Simulation summary

[r²SCAN+rVV10] MFM capacitor at V = 0 (film: Pca21 Hf0.5Zr0.5O2 (001), both electrodes: W (110)), 8 cation planes thick, ordered alloy, bcc W strained to fit the film, single domain, polarization counted from cubic fluorite, with Ge in place of all the outermost cations at its top interface, polarized away from the top interface (remark: not checked against measurements; an interface reacted): internal electric field along the film normal (positive along the polarization) = -3.8 MV/cm
[PBEsol on r²SCAN+rVV10 geometries] ferroelectric o-phase (Pca21) Hf0.5Zr0.5O2 (001) layer between two grounded Ti-terminated TiN (111) contacts, 8 cation planes thick, ordered alloy, rock-salt TiN strained to fit the film, abrupt single-domain model, polarization counted from cubic fluorite, with 1 O removed for each outermost cation at its top interface, polarized toward the top interface (remark: not checked against measurements; a band edge is near the Fermi level in r2SCAN+rVV10, so carriers may spill into the film): internal electric field along the film normal (positive along the polarization) = -3.2 MV/cm